Simulation summary

Task: estimate the ωB97M-V/SMD//B3LYP-D4 result for the cleavage of the Ge–F bond in Ge(OH)$_{3}$-F by aqueous H$_{3}$PO$_{4}$ (extra explicit waters: 3, etchant: 1 M, mechanism: associative) (remark: this method missed its lab check).
Answer: Gibbs energy barrier at 25 °C (largest rise from the reactants or any minimum reached first) 40.7 kJ/mol, log10 of the Eyring rate per bond in s⁻¹ (25 °C, 1 mol/L of etchant) 5.7 and log10 of the second-order Eyring rate constant per bond in L mol⁻¹ s⁻¹ (25 °C, dilute limit) 5.7

Task: estimate the ωB97M-V/C-PCM//B3LYP-D4 result for aqueous-phase water attack on the phosphosilicate glass (PSG) model cluster PO(OH)$_{2}$-OSi(OH)$_{3}$ with rupture of the P–O bond (direct mechanism in pure water, no adduct, 3 extra explicit H2O, alternative to the lowest-energy path found) (remark: this method missed its lab check).
Answer: Gibbs energy barrier at 25 °C (largest rise from the reactants or any minimum reached first) 164.9 kJ/mol

Q: What does r²SCAN-D4/SMD//B3LYP-D4 give for the aqueous oxidation of the Si-H bond of Si(SiH3)(SnH3)(OH)-H (a cluster model of SiGeSn) by peracetic acid (3 further explicit waters, etchant at 1 mol/L, multistep oxidation) (remark: this method missed its lab check)?
A: The Gibbs energy barrier at 25 °C (largest rise from the reactants or any minimum reached first) is 57.1 kJ/mol and the log10 of the Eyring rate per bond in s⁻¹ (25 °C, 1 mol/L of etchant) is 2.8.

Q: What does r²SCAN-D4/SMD//B3LYP-D4 give for Si–Si bond breaking by HF attack on SiH$_{2}$(OH)-SiH$_{2}$SiH$_{3}$ in water (cluster model for Si) (extra explicit waters: 3, etchant: 1 M, mechanism: associative) (remark: this method missed its lab check)?
A: The Gibbs energy barrier at 25 °C (largest rise from the reactants or any minimum reached first) is 72.2 kJ/mol and the log10 of the Eyring rate per bond in s⁻¹ (25 °C, 1 mol/L of etchant) is 0.1.

Q: What does ωB97M-V/SMD//B3LYP-D4 give for the aqueous cleavage of the Si-O bond of SiF2-O in the ring SiF2O(SiH2O)2 (a cluster model of strained SiO2) by H3PO4 (3 further explicit waters, etchant at 1 mol/L, an alternative to the lowest path found, associative path) (remark: this method missed its lab check)?
A: The Gibbs energy barrier at 25 °C (largest rise from the reactants or any minimum reached first) is 48.2 kJ/mol.

Task: estimate the ωB97M-V/SMD//B3LYP-D4 result for Si–C bond cleavage in the SiC or SiCO cluster model Si(OH)$_{2}$F-CH$_{2}$SiH$_{3}$ by F⁻ in aqueous solution (extra explicit waters: 3, etchant: 1 M, mechanism: associative) (remark: this method missed its lab check).
Answer: Gibbs energy barrier at 25 °C (largest rise from the reactants or any minimum reached first) 143.5 kJ/mol, log10 of the Eyring rate per bond in s⁻¹ (25 °C, 1 mol/L of etchant) -12.3 and log10 of the second-order Eyring rate constant per bond in L mol⁻¹ s⁻¹ (25 °C, dilute limit) -12.3

Q: What does PBE0-D3(BJ)/SMD//B3LYP-D4 give for peracetic acid oxidation of the Si-H bond of Si(OH)$_{3}$-H in water (microsolvated by 3 additional H2O, etchant at 1 M, multistep oxidative route, not the lowest identified) (remark: this method missed its lab check)?
A: The Gibbs energy barrier at 25 °C (largest rise from the reactants or any minimum reached first) is 82.0 kJ/mol.

Task: estimate the ωB97M-V/C-PCM//B3LYP-D4 result for the scission of the B–O bond in the borosilicate glass model cluster B(OH)$_{2}$-OSi(OH)$_{3}$ by aqueous H$_{2}$F$_{3}$⁻ (extra explicit waters: 3, etchant: 1 M, mechanism: associative) (remark: this method missed its lab check).
Answer: Gibbs energy barrier at 25 °C (largest rise from the reactants or any minimum reached first) 41.0 kJ/mol and log10 of the Eyring rate per bond in s⁻¹ (25 °C, 1 mol/L of etchant) 5.6

Task: estimate the r²SCAN-D4/SMD//B3LYP-D4 result for the aqueous oxidation of the Si-Si bond of Si(SiH3)(PH2)(OH)-SiH3 (a cluster model of silicon with phosphorus) by H2O2 (microsolvated by 3 additional H2O, etchant at 1 M, multistep oxidative route, not the lowest identified) (remark: this method missed its lab check).
Answer: Gibbs energy barrier at 25 °C (largest rise from the reactants or any minimum reached first) 66.9 kJ/mol

Task: estimate the LC-ωPBE-D3(BJ)/SMD//B3LYP-D4 result for oxidative attack by aqueous peroxyacetic acid on the Ge–H bond of the Ge model cluster Ge(GeH$_{3}$)$_{3}$-H (one-step oxidation pathway at c$_{etchant}$ = 1 M, model with 3 additional explicit H₂O) (remark: this method missed its lab check; B3LYP-D4 and ωB97M-V disagree, so the saddle may be misplaced; ωB97M-V's barriers for Ge and SiGe are far above those from measured etch rates).
Answer: Gibbs energy barrier at 25 °C (largest rise from the reactants or any minimum reached first) 135.0 kJ/mol and log10 of the Eyring rate per bond in s⁻¹ (25 °C, 1 mol/L of etchant) -10.9

Q: What does DLPNO-CCSD(T)/CBS//B3LYP-D4 plus ωB97M-V/SMD solvation give for the aqueous-phase attack of the OH⁻ ion that cleaves the Si–N bond of Si(NH$_{2}$)$_{3}$-NHSiH$_{3}$ (a cluster representing silicon nitride) (extra explicit waters: 3, etchant: 1 M, mechanism: associative) (remark: this method missed its lab check; ωB97M-V's Si-N barriers are far below those from measured etch rates)?
A: The Gibbs energy barrier at 25 °C (largest rise from the reactants or any minimum reached first) is 69.2 kJ/mol and the log10 of the Eyring rate per bond in s⁻¹ (25 °C, 1 mol/L of etchant) is 0.7.

Task: estimate the ωB97M-V/C-PCM//B3LYP-D4 result for the aqueous cleavage of the Si-O bond of Si-OH at a corner of the cube Si8O12, whose other corners bear H (a cluster model of SiO2) by HF with H3O⁺ (with 3 extra waters treated explicitly, 1 mol L⁻¹ preassembled etchant, via an associative path other than the lowest path identified) (remark: this method missed its lab check).
Answer: Gibbs energy barrier at 25 °C (largest rise from the reactants or any minimum reached first) 93.5 kJ/mol

Q: What does ωB97M-V/SMD//B3LYP-D4 give for Ge–O bond cleavage in Ge(OH)$_{3}$-OGe(OH)$_{3}$ (a cluster model of GeO$_{2}$) by HF in aqueous solution (extra explicit waters: 3, etchant: 1 M, mechanism: associative) (remark: this method missed its lab check)?
A: The Gibbs energy barrier at 25 °C (largest rise from the reactants or any minimum reached first) is 32.7 kJ/mol, the log10 of the Eyring rate per bond in s⁻¹ (25 °C, 1 mol/L of etchant) is 7.1 and the log10 of the second-order Eyring rate constant per bond in L mol⁻¹ s⁻¹ (25 °C, dilute limit) is 7.1.

Task: estimate the r²SCAN-D4/SMD//B3LYP-D4 result for Si-Sn bond breaking by F⁻(aq) in SiGeSn modeled as a SiH$_{3}$-SnH$_{3}$ cluster (extra explicit waters: 3, etchant: 1 M, mechanism: associative) (remark: this method missed its lab check).
Answer: Gibbs energy barrier at 25 °C (largest rise from the reactants or any minimum reached first) 54.5 kJ/mol and log10 of the Eyring rate per bond in s⁻¹ (25 °C, 1 mol/L of etchant) 3.2

Q: What does LC-ωPBE-D3(BJ)/SMD//B3LYP-D4 give for rupture of the Si–O linkage of Si(OSiH$_{3}$)$_{2}$F-OSiH$_{3}$ (a molecular model of SiO$_{2}$) on attack by HF together with CH3COOH in water (with 3 extra waters treated explicitly, 1 mol L⁻¹ preassembled etchant, via an associative path other than the lowest path identified) (remark: this method missed its lab check)?
A: The Gibbs energy barrier at 25 °C (largest rise from the reactants or any minimum reached first) is 54.3 kJ/mol.

Q: What does LC-ωPBE-D3(BJ)/SMD//B3LYP-D4 give for the aqueous oxidation of the Ge-Si bond of Ge(SiH3)(OH)2-SiH3 (a cluster model of SiGe) by H2O2 (2 further explicit waters, etchant at 1 mol/L, multistep oxidation) (remark: this method missed its lab check; ωB97M-V's barriers for Ge and SiGe are far above those from measured etch rates)?
A: The Gibbs energy barrier at 25 °C (largest rise from the reactants or any minimum reached first) is 116.8 kJ/mol and the log10 of the Eyring rate per bond in s⁻¹ (25 °C, 1 mol/L of etchant) is -7.7.

Q: What does ωB97M-V/C-PCM//B3LYP-D4 give for the aqueous cleavage of the In-O bond of In(OH)2(H2O)-OZn(OH)(H2O)2 (a cluster model of an oxide of In, Ga, Zn or Sn, such as IGZO or ITO) by HF with H3O⁺ (extra explicit H2O: 3, etchant: 1 M and pre-associated, path: alternative to the lowest found, first step: metal binds the incoming group) (remark: this method missed its lab check; the metal has fewer neighbors than in many solids, so may react far more easily than its film; the metal may hold too few waters; ωB97M-V's barriers on metals are below measured ones; forms with a further bridge, which can be much lower, were left out)?
A: The Gibbs energy barrier at 25 °C (largest rise from the reactants or any minimum reached first) is 44.3 kJ/mol.

Task: estimate the PBE0-D3(BJ)/SMD//B3LYP-D4 result for H$_{3}$O⁺-mediated Sc–O bond hydrolysis in ScF$_{2}$(H$_{2}$O)–OSc(OH)$_{2}$(H$_{2}$O) (Sc$_{2}$O$_{3}$ cluster model) in aqueous solution (explicit solvation by 3 extra waters, 1 molar etchant, hydrolytic mechanism) (remark: this method missed its lab check; the metal has fewer neighbors than in many solids, so may react far more easily than its film; the metal may hold too few waters; ωB97M-V's barriers on metals are below measured ones; forms with a further bridge, which can be much lower, were left out).
Answer: Gibbs energy barrier at 25 °C (largest rise from the reactants or any minimum reached first) 44.7 kJ/mol and log10 of the Eyring rate per bond in s⁻¹ (25 °C, 1 mol/L of etchant) 5.0

Q: What does ωB97M-V/SMD//B3LYP-D4 give for the aqueous cleavage of the Si-Br bond of SiH2(SiH3)-Br (a cluster model of silicon after a halogen's etch) by HF (3 further explicit waters, etchant at 1 mol/L, an alternative to the lowest path found, direct path with no adduct) (remark: this method missed its lab check)?
A: The Gibbs energy barrier at 25 °C (largest rise from the reactants or any minimum reached first) is 29.3 kJ/mol.

Q: What does r²SCAN-D4/SMD//B3LYP-D4 give for the aqueous cleavage of the Si-O bond of Si(OH)3-OSO2OH (a cluster model of SiO2 in sulfuric acid) by H3PO4 (3 further explicit waters, etchant at 1 mol/L, associative path) (remark: this method missed its lab check)?
A: The Gibbs energy barrier at 25 °C (largest rise from the reactants or any minimum reached first) is 41.1 kJ/mol and the log10 of the Eyring rate per bond in s⁻¹ (25 °C, 1 mol/L of etchant) is 5.6.

Q: What does PBE0-D3(BJ)/SMD//B3LYP-D4 give for the aqueous cleavage of the Ge-Ge bond of GeH2(GeH3)-GeH3 (a cluster model of germanium) by HO2⁻ (keeping its O-O bond) (3 extra explicit H2O, [etchant] = 1 M, direct route, no adduct) (remark: this method missed its lab check; ωB97M-V's barriers for Ge and SiGe are far above those from measured etch rates)?
A: The Gibbs energy barrier at 25 °C (largest rise from the reactants or any minimum reached first) is 106.1 kJ/mol and the log10 of the Eyring rate per bond in s⁻¹ (25 °C, 1 mol/L of etchant) is -5.8.

Q: What does r²SCAN-D4/SMD//B3LYP-D4 give for the aqueous cleavage of the Hf-O bond of Hf(OH)3-OHf(OH)3 (a cluster model of HfO2) by OH⁻ (1 further explicit water, etchant at 1 mol/L, hydrolysis) (remark: this method missed its lab check; the metal has fewer neighbors than in many solids, so may react far more easily than its film; the metal may hold too few waters; with so few waters the separated reactants lie too high, so the etchant seems too reactive; ωB97M-V's barriers on metals are below measured ones; forms with a further bridge, which can be much lower, were left out)?
A: The Gibbs energy barrier at 25 °C (largest rise from the reactants or any minimum reached first) is 51.5 kJ/mol and the log10 of the Eyring rate per bond in s⁻¹ (25 °C, 1 mol/L of etchant) is 3.8.

Q: What does r²SCAN-D4/SMD//B3LYP-D4 give for the aqueous cleavage of the Si-H bond of SiH2(GeH3)-H (a cluster model of SiGe) by OH⁻ (3 further explicit waters, etchant at 1 mol/L, an alternative to the lowest path found, associative path) (remark: this method missed its lab check)?
A: The Gibbs energy barrier at 25 °C (largest rise from the reactants or any minimum reached first) is 69.7 kJ/mol.

Task: estimate the ωB97M-V/SMD//B3LYP-D4 result for the Si-N cleavage reaction in the SiN_x wet etch by aqueous HCl (model cluster Si(NHSiH$_{3}$)$_{2}$F-NHSiH$_{3}$) (with 3 extra waters treated explicitly, 1 mol L⁻¹ preassembled etchant, via an associative path other than the lowest path identified) (remark: this method missed its lab check; ωB97M-V's Si-N barriers are far below those from measured etch rates).
Answer: Gibbs energy barrier at 25 °C (largest rise from the reactants or any minimum reached first) 57.3 kJ/mol